Computed values

[transition-state theory on r2SCAN+rVV10] Si(001)-(2×1)-H surface with the in-plane lattice strained +1.5% from its unstrained value, reaction SiCl2(g) + H* → SiHCl2* (insertion in a surface bond) at a surface Si atom, cell cross-section 2.44 nm² parallel to the surface (remark: not checked against measurements): log10 of the rate coefficient in s⁻¹ for crossing the barrier out of the adsorbed state at 800 °C = 9.7, log10 of the rate coefficient in s⁻¹ for crossing the barrier out of the adsorbed state at 1000 °C = 10.1